{"compound": "bare Mo(110) versus amorphous Ta2O5 with 4.7 OH per nm²", "system": "initial uptake of bis(tert-butylimido)bis(dimethylamido)molybdenum with no inhibitor, precursor at 10 Pa", "method": "transition-state theory on optB88-vdW//r2SCAN+rVV10 (no better than guessing on published processes)", "remark": "r2SCAN+rVV10 missed its lab check on sticking probabilities; first steps on ideal surfaces, not a film's selectivity; one patch of a glass that a learned potential made; the slab has a lower form; this approach missed its lab check on selectivity; uptake on Mo(110) may be too high; uptake on Ta2O5 may be too high", "log10 of the uptake rate on Mo(110) over that on Ta2O5 (150 °C)": 0.0, "log10 of the uptake rate on Mo(110) over that on Ta2O5 (250 °C)": 0.0, "log10 of the uptake rate on Mo(110) over that on Ta2O5 (350 °C)": 0.0}